First-principles data

Compound  Symmetry  Method  Remark  Result
monoclinic Hf2ZrNiPd3As4  Pm  r²SCAN+SOC  The undoped crystal's own electrons and holes change the coefficient by 10 μV/K or more up to 10²⁰ per cm³ at 300 K, up to 10²¹ at 600 K and up to 10²¹ at 900 K, and the second set's often at heavier doping and lower temperature too. Those values, of which some even have their sign reversed, hang on the overlap, and on giving electrons and holes the same relaxation time. r2SCAN can close a real gap. HSE06 gives these bands no gap  intrinsic thermopower along the most conductive direction at room temperature -2 μV/K; intrinsic thermopower along the most conductive direction at 600 K 9 μV/K; intrinsic thermopower along the most conductive direction at 900 K 20 μV/K; intrinsic S at room temperature along the principal axis with the second-largest σ -1 μV/K; intrinsic S at T = 600 K along the principal axis with the second-largest σ -2 μV/K; intrinsic S at T = 900 K along the principal axis with the second-largest σ -8 μV/K
Ge2SeS  Pmc21  r²SCAN+SOC  The undoped crystal's own electrons and holes change the coefficient by 10 μV/K or more up to 10¹⁸ per cm³ at 900 K, and the second set's often at heavier doping and lower temperature too. Those values hang on the gap, and on giving electrons and holes the same relaxation time. r2SCAN usually makes a gap too narrow. HSE06 gives these bands a gap of 1.51 eV  intrinsic Seebeck coefficient at 600 K -553 μV/K; intrinsic Seebeck coefficient at 900 K -369 μV/K